Calculated properties

We ran ωB97M-V/SMD//B3LYP-D4 on the third transition state in the aqueous cleavage of the Si-O bond of SiF3-OSiH3 (a cluster model of SiO2) by OH⁻ (6 further explicit waters, etchant at 1 mol/L, associative path; at this point: 2 H transfers) and found that its Si-O WBO (bond to leaving group) is 0.50, its central Si atomic charge (IAO) is 1.91 e and its IAO-derived partial atomic charge on the O being displaced is -1.00 e.
We ran r2SCAN meta-GGA on V_As near the In<sub>0.5</sub>Ga<sub>0.5</sub>As/InP(001) interface, with the In<sub>0.5</sub>Ga<sub>0.5</sub>As pseudomorphic (0.8 Å deep in In<sub>0.5</sub>Ga<sub>0.5</sub>As, measured from interface 1) (remark: one site in one model; one charge is only metastable; the same calculation in HSE06 missed its lab check) and found that its +3/+2 CTL relative to the In<sub>0.5</sub>Ga<sub>0.5</sub>As VBM is -0.31 eV, its +3/+1 CTL relative to the In<sub>0.5</sub>Ga<sub>0.5</sub>As VBM is -0.52 eV, its +2/+1 CTL relative to the In<sub>0.5</sub>Ga<sub>0.5</sub>As VBM is -0.73 eV, its +1/0 CTL relative to the In<sub>0.5</sub>Ga<sub>0.5</sub>As VBM is 0.45 eV, its +1/-1 CTL relative to the In<sub>0.5</sub>Ga<sub>0.5</sub>As VBM is 0.39 eV and its 0/-1 CTL relative to the In<sub>0.5</sub>Ga<sub>0.5</sub>As VBM is 0.34 eV.
When the reaction Ni(CH2CHCH2)(Cp)* → Ni(CH2CHCH)(Cp)* + H* on Al/Ni-terminated NiAl(110) precovered with 3.0 (Cp) per nm² (periodic surface cell of 1.64 square nanometres) is calculated with r2SCAN+rVV10//rev-vdW-DF2 (remark: the same calculation in rev-vdW-DF2 missed its lab check on clean surfaces' barriers; the barrier may be too high, as the path starts above the reactants' lowest state), the reaction barrier measured from the adsorbed reactant is 1.68 eV and the energy of the activated complex relative to the reactant in the gas phase is 1.07 eV.
We ran HSE06 hybrid DFT on the vacancy–F complex (V<sub>Ge</sub>–F<sub>i</sub>) in germanium-I (at the measured lattice, charge -1, spin 1, about Cs symmetry, nucleus: Ge with 4 Ge at 2.45 to 2.53 Å, 4.39 Å from the atom with the most spin, mean of 2 alike) (remark: the ground state is unsure; probably depends on the cell's size; the isotropic part lacks core polarization) and found that its isotropic ⁷³Ge hyperfine constant is -16.0 MHz and its ⁷³Ge anisotropic hf coupling A<sub>aniso</sub> (A∥ = A<sub>iso</sub> + 2A_aniso) is -1.23 MHz.
When the reaction Hf(N(CH3)2)(Cp)* → Hf(Cp)* + N(CH3)2* on Hf/N-terminated HfN(100) is calculated with rev-vdW-DF2 (remark: this method puts whole depositions too far uphill), the ΔE<sub>rxn</sub> (species adsorbed separately) is 1.18 eV.
We ran r2SCAN+rVV10 on the removal of one surface atom as AlF3(g) on rearranged OH-terminated amorphous Al<sub>2</sub>O<sub>3</sub> after adsorption of 3.6 HF/nm² (in-plane supercell area: 1.11 nm2) (remark: not checked against measurements; a rebuilt layer, which a real surface needn't reach; an upper bound; one patch of a glass that a learned potential made) and found that its ΔE<sub>removal</sub> at the most favorable site found, with any ligands drawn from the surface is 4.53 eV.
We ran PBE0-D3(BJ)/SMD//B3LYP-D4 on the aqueous cleavage of the Si-Si bond of Si(OH)3-SiF3 (a cluster model of silicon) by HF2⁻ (3 further explicit waters, etchant at 1 mol/L, associative path) (remark: this method missed its lab check) and found that its reactant-complex free energy at 25 °C, referenced to the free reactants is -0.1 kJ/mol, its G(TS1) − G(separated reactants) for Si–F formation at 25 °C is 31.8 kJ/mol, its Gibbs free energy at 25 °C of adduct intermediate Int1 referenced to the infinitely separated reactants is 0.5 kJ/mol, its Gibbs free energy ΔG at 25 °C of the second transition state, in which the Si–Si bond breaks, referenced to infinitely separated reactants is 20.9 kJ/mol, its ΔG(separated reactants → Int2) at 25 °C, with the bond cleaved and a new substituent on the central atom is -7.2 kJ/mol and its ΔG(separated reactants → TS3, 25 °C) for Si–O formation coupled with 2 H transfers is -6.4 kJ/mol.
When the reaction AlH3(N(CH3)3)* → AlH2(N(CH3)3)* + H* on Al-terminated RuAl(100) precovered with 5.6 Cl per nm² (periodic surface cell of 1.07 square nanometres) is calculated with r2SCAN+rVV10//rev-vdW-DF2 (remark: the same calculation in rev-vdW-DF2 missed its lab check on clean surfaces' barriers; the search may have missed a lower arrangement of the layer), the reaction barrier measured from the adsorbed reactant is 0.45 eV and the transition-state destabilization relative to the clean surface, both energies referenced to the gas (positive = less stable) is -1.76 eV.
We ran ωB97M-V/SMD//B3LYP-D4 on Si–O bond scission in aqueous Si(OSiH<sub>3</sub>)<sub>3</sub>-OSiH<sub>3</sub>, a molecular model of SiO<sub>2</sub>, by H2O with the aid of NH<sub>3</sub> (3 extra explicit H2O, [etchant] = 1 M, associative pathway) (remark: this method missed its lab check; the change with temperature is unreliable) and found that its Gibbs free energy of activation ΔG‡ at 80 °C for the greatest climb from the reactants or any previously reached minimum is 82.8 kJ/mol and its log10 k (Eyring, per bond, k in s⁻¹, 80 °C, 1 M etchant) is 0.6.
We ran HSE06 on r2SCAN geometries on a Ga atom (bonded to 4 O; 3.62 Å from the defect) at interstitial H (charge -1; as a hydroxyl; nearest metals Ga at 2.5 Å, Ga at 2.6 Å, Ga at 2.8 Å, Ga at 3.0 Å and Ga at 3.2 Å) in amorphous oxide of In and Ga in the atomic ratio 1:5 (remark: such values missed their lab check; a learned potential made the glass; metals trap two of the electrons, and in HSE06 such forms are almost never as stable as charge +1; includes a lasting rearrangement of the glass) and found that its NQCC C_Q for Ga-71 is -20.3 MHz.
When the gas-phase ion-pair formation e⁻ + Cr(CO)4(SMe2) → Cr(CO)4⁻ + Me2S⁺ + e⁻ is calculated with ωB97M-V//ωB97X-D3(BJ) (remark: not checked against measurements), the thermodynamic energy threshold E<sub>thr</sub> at 0 K is 8.46 eV.
When the W–H complex (W<sub>Hf</sub>–H<sub>i</sub>) in baddeleyite-type hafnium oxide (q = +1, S = 1, approximate C1 symmetry) is calculated with HSE06 hybrid DFT, the summed spin population Σρ(H) is 0.02 electrons, the summed spin population Σρ(Hf) is 0.05 electrons, the summed spin population Σρ(O) is 0.41 electrons and the summed spin population Σρ(W) is 1.53 electrons.
We ran DD-PBE0 on HSE06 geometries on Hf on La's site next to interstitial O in hexagonal La2O3 (P-3m1) (charge 0, spin 1/2, about Cs symmetry, nucleus: La with 8 O at 2.38 to 2.97 Å, 2.97 Å from the atom with the most spin, mean of 2 alike) (remark: this charge is never the stable one; the isotropic part lacks core polarization) and found that its ¹³⁹La isotropic hyperfine coupling constant is -18.2 MHz and its axial component T of the ¹³⁹La A-tensor (A∥ = a<sub>iso</sub> + 2T) is -1.30 MHz.
We ran LAK ΔSCF on r2SCAN geometries on an N atom (bonded to 6 Ti at 2.04 to 2.26 Å; 2.0 Å from the defect's centre; 4.3 Å into the electrode from the electrode's other outer plane) at interstitial H (3.3 Å into the electrode from the electrode's outer plane) in a stack of TiN(001)/m-ZrO<sub>2</sub>(010)/TiN(001) stack with 5.5 extra O atoms per nm² (remark: atoms' shifts narrowly missed their lab check; one small model of the interface; a lower structure may be missing) and found that its N 1s BE (vs. E<sub>F</sub>, calibrated to one measured line) is 396.95 eV and its N 1s core-level shift (CLS) referenced to the mean binding energy within the electrode in the absence of the defect is -0.16 eV.
We ran ωB97M-V/SMD//B3LYP-D4 on the third transition state in the aqueous cleavage of the Hf-N bond of Hf(NH2)3-NHHf(NH2)3 (a cluster model of a nitrogen-rich nitride of Hf) by F⁻ (3 further explicit waters, etchant at 1 mol/L, a path on which the metal first binds the new group; at this point: Hf-N breaks) and found that its Hf-N WBO (bond to leaving group) is 0.05, its central Hf atomic charge (IAO) is 1.52 e and its IAO-derived partial atomic charge on the N being displaced is -0.99 e.
We ran RPBE//rev-vdW-DF2 on CH<sub>3</sub>NH* → CH<sub>3</sub>N* + H* on Pt(111) and found that its reaction barrier measured from the adsorbed reactant is 1.18 eV.